Computed values

When C18H8Cl2CuI2N2O2 [P21/c] is calculated with r2SCAN+rVV10, the N local moment is 0.05 μ_B, the Cu local moment is 0.65 μ_B and the O local moment is 0.07 μ_B.

We ran DFT-HSE06 on orthorhombic Ti4Sr4O11 [Pmm2, orthorhombic] and found that its calculated E_gap is 0.00 eV.

When monoclinic NpK3Cs2O6 [C2/m, monoclinic] is calculated with DFT-r2SCAN, the calculated lowest direct bandgap including spin-orbit interaction is 1.26 eV.

When Sb-121 Mossbauer data on triclinic Y3Sr2Ba4Sb3O18 [P1, triclinic] is calculated with DFT-r2SCAN, the site-averaged isomer shift δIS (rel. to InSb) is 8.41 mm/s.

When tetragonal CoCu2K3F9 [P4/mmm, tetragonal] is calculated with r2SCAN+U, the K 3p orbital occupancy per atom is 6.0, the band center ε_3p − E_VBM of occupied K states is -11.73 eV, the Cu 3d orbital occupancy per atom is 9.1, the band center ε_3d − E_VBM of occupied Cu states is -3.84 eV, the Co 3d orbital occupancy per atom is 7.1 and the band center ε_3d − E_VBM of occupied Co states is -2.60 eV.

We ran DFT-r2SCAN on triclinic Gd2Te4SO14 [P-1, triclinic] and found that its stiffness matrix element C11 is 155 GPa, its stiffness matrix element C12 is 25.2 GPa, its stiffness matrix element C13 is 19.1 GPa, its stiffness matrix element C22 is 68.5 GPa, its stiffness matrix element C23 is 40.3 GPa and its stiffness matrix element C33 is 82.7 GPa.

We ran DFT-r2SCAN on Y2Cu4InGe3 [P-4m2] and found that its CIE 1976 lightness is 77, its CIELAB a* (+ red, − green) is -2, its b* (CIELAB color) is 1 and its C* is 3.

When monoclinic C4H16Cd2O15S [C2/c, monoclinic] is calculated with r2SCAN+rVV10 shifted to the HSE06 gap, the long-wavelength index of refraction is 1.56, the clamped-ion dielectric permittivity ε(∞) is 2.44, the n at 589 nm is 1.57, the Δn (long-wavelength limit) is 0.101, the birefringence at 589 nm is 0.105 and the Abbe's number is 68.

When HfZrPd [P4/nmm] is calculated with DFT-r2SCAN, the dNN(Hf–Pd) is 2.87 Å and the dNN(Zr–Pd) is 2.91 Å.

When monoclinic Ir3RhMn [Cm, monoclinic] is calculated with DFT-r2SCAN, the cell volume per atom is 13.9 Å^3/atom.

When orthorhombic In3Zn2Ba3 [Cmcm, orthorhombic] is calculated with DFT-r2SCAN, the cell volume per atom is 32.6 Å^3/atom.

We ran DFT-r2SCAN on Zr3Fe2Ge4 [C2/m] and found that its dNN(Fe–Ge) is 2.33 Å, its dNN(Zr–Fe) is 2.80 Å and its dNN(Zr–Ge) is 2.81 Å.